{"compound": "CrO2Cl2 on α-cristobalite SiO2(101) with 4.9 single silanols per nm²", "system": "coverage 0.61 per nm², intact", "method": "r²SCAN+rVV10", "remark": "this method missed its lab check", "adsorbate binding energy Eb (more negative = stronger binding) [eV]": -0.46}